Simulation summary

Formula  Space group  System  Functional  Remark  ⁷⁵As NQCC [MHz]  η_EFG
zinc-blende GaAs  F-43m  O on As's site next to Se on As's site, charge +1, spin 1/2, about Cs symmetry, nucleus: As with 4 Ga at 2.43 to 2.46 Å, 6.32 Å from the atom with the most spin  DFT-HSE06  this charge is never the stable one; rough, as it's sensitive to the k-mesh  19.0  0.08